Computed values

Q: What does r2SCAN give for BaF₆Sn₂ (Immm) (remark: without LO-TO splitting)?
A: The highest phonon wavenumber at q = 0 (without LO–TO splitting) is 320 cm⁻¹.

Q: What does PBEsol give for S₄Te₃Zn₇ (R3m) (remark: without LO-TO splitting)?
A: The highest phonon wavenumber at q = 0 (without LO–TO splitting) is 327 cm⁻¹.

Q: What does HSE06 give for S₆SnZr₂ (P-3m1)?
A: The calculated bandgap is 1.72 eV.

Task: estimate the PBEsol result for Co₂PdPt (P4/mmm).
Answer: lowest ω_opt(Γ) (< 0 if imaginary) 119.0 cm⁻¹

Q: What does PBEsol give for Co₃PtSi₈ (Pm-3m)?
A: The near-Fermi-level density of states (DOS, window half-width ≈ 0.4 eV) is 0.316 states/eV per atom and the maximum zone-centre vibrational frequency of the computational cell is 456.0 cm⁻¹.

Q: What does PET-MAD-S 1.6 (machine-learned potential) give for As₃Be₄Rb (P4/mmm)?
A: The enthalpy of formation is -0.36 eV/atom.

Q: What does SevenNet-0 (machine-learned potential) give for TaNb3 (P4/nmm)?
A: The elastic tensor component C44 is 1.83 GPa and the Poisson's ratio from the Hill-averaged bulk and shear moduli is 0.479.

Q: What does r²SCAN50 give for CsYS2 (R-3m)?
A: The mean atomic volume is 28.8 Å^3/atom.

Q: What does rVV10 give for SeSn₃Te₅ (R3)?
A: The lowest ω_opt(Γ) (< 0 if imaginary) is 48.67 cm⁻¹.

Q: What does r2SCAN give for InCu2Sn4 (R-3m) (-1% biaxial strain in the (11-20) plane)?
A: The mean atomic volume is 22.8 Å^3/atom.

In the lab, Mn2O3 (phase not stated) shows a formation enthalpy of -959.8 kJ/mol (298 K).
Task: estimate the PBEsol result for corundum-type Mn₂O₃ (remark: doubtful).
Answer: enthalpy of formation -1.65 eV/atom

Task: estimate the PET-OMAD-S (machine-learned potential) result for Cs2ZrCl4Br2 (C2/m).
Answer: modulus of rigidity (Hill average) 5.76 GPa, isotropic Young's modulus in the Voigt–Reuss–Hill (VRH) scheme 14.89 GPa, Poisson's ratio from the Hill-averaged bulk and shear moduli 0.293, longitudinal acoustic velocity (polycrystalline average) 2.266 km/s, aggregate shear-wave velocity V_S 1.226 km/s and θ_D from elastic constants 128.7 K

Q: What does HSE06 give for Ag₂AlPd₂ (I4/mmm)?
A: The enthalpy of formation is -0.60 eV/atom.

Q: What does WC give for Mg2AlGa3O8 (Cm) (remark: doubtful: it includes the strain energy of another functional's geometry)?
A: The enthalpy of formation is -2.38 eV/atom.

Q: What does PBEsol give for Cs4ZnAsP (R3m) (remark: doubtful)?
A: The static dielectric constant is 9.4.

Task: estimate the rVV10 result for HTeTl (P-1) (remark: doubtful: the result may have an error that comes from the set-up or the analysis).
Answer: lowest ω_opt(Γ) (< 0 if imaginary) -65.82 cm⁻¹

Task: estimate the LDA result for Fe₂Mg₃MnPt₆ (Cmmm) (remark: not the ground state).
Answer: total magnetic moment per atom 0.91 μB per atom

Q: What does PET-OMat-S+D3(BJ) (machine-learned potential) give for 4H-S₂Sn (-1.2% axial strain in the [11-20] direction)?
A: The mean atomic volume is 22.5 Å^3/atom.

Task: estimate the BEEF-vdW result for Ga₂Mg₂NP (Imma).
Answer: near-Fermi-level density of states (DOS, window half-width ≈ 0.4 eV) 0.213 states/eV per atom

Task: estimate the r²SCAN-L result for Ge₃Si₂Sn (I-4m2).
Answer: enthalpy of formation 0.07 eV/atom

Task: estimate the MACE-MPA-0 (machine-learned potential) result for Co₆GeSi₂Zn₃ (Cmmm).
Answer: modulus of rigidity (Hill average) 74.37 GPa, isotropic Young's modulus in the Voigt–Reuss–Hill (VRH) scheme 196.6 GPa, maximum zone-centre vibrational frequency of the computational cell 349.5 cm⁻¹, ΔH_mix relative to Co₂ZnSi (P4/mmm) and Co₂ZnGe (P4/mmm) 6.959 meV atom⁻¹, Poisson's ratio from the Hill-averaged bulk and shear moduli 0.322 and longitudinal acoustic velocity (polycrystalline average) 5.874 km/s

Q: What does HSE06 give for K3HCl2 (P-3m1) (+0.75% uniaxial strain along [11-20])?
A: The calculated minimum vertical band gap is 5.281 eV.

Q: What does MACE-MPA-0 (machine-learned potential) give for Pb₄SnTe₅ (R-3m)?
A: The mean atomic volume is 34.9 Å^3/atom.

Task: estimate the MACE-MPA-0 (machine-learned potential) result for Ti3MoSi2 (Fmm2).
Answer: enthalpy of formation -0.64 eV/atom

Task: estimate the PBEsol result for CsKNa2Se2 (P4mm).
Answer: hole effective mass (harmonic mean over directions) 1.090 mₑ, modulus of rigidity (Hill average) 9.63 GPa, isotropic Young's modulus in the Voigt–Reuss–Hill (VRH) scheme 25.08 GPa, elastic tensor component C11 38.81 GPa and elastic tensor component C12 7.35 GPa

Task: estimate the PET-OMAD-S (machine-learned potential) result for In5P4Sb (I-4m2) (-3% biaxial strain in the (001) plane).
Answer: total energy per atom referenced to zero strain 11.85 meV atom⁻¹ and mean biaxial stress (tension positive) -2.361 GPa

Task: estimate the PBEsol result for CdPd₅Se (P4/mmm).
Answer: near-Fermi-level density of states (DOS, window half-width ≈ 0.2 eV) 0.275 states/eV per atom

Task: estimate the PBEsol result for NiTa (P4/nmm) (biaxial ε_∥ = +1.5%, (001) plane).
Answer: lowest ω_opt(Γ) (< 0 if imaginary) 138.5 cm⁻¹

Q: What does PBEsol give for ordered Sc₀.₅In₀.₂₅Al₀.₂₅N (P4mm)?
A: The lowest ω_opt(Γ) (< 0 if imaginary) is -95.57 cm⁻¹.

Task: estimate the HSE06 result for BiCd₂GaO₆ (R3).
Answer: lowest ω_opt(Γ) (< 0 if imaginary) 93.03 cm⁻¹

Task: estimate the PBEsol result for InAl2PAs2 (I-4m2).
Answer: lowest ω_opt(Γ) (< 0 if imaginary) 62.14 cm⁻¹

Task: estimate the WC result for CoGeHfMn (F-43m) (remark: without LO-TO splitting).
Answer: highest phonon wavenumber at q = 0 (without LO–TO splitting) 262 cm⁻¹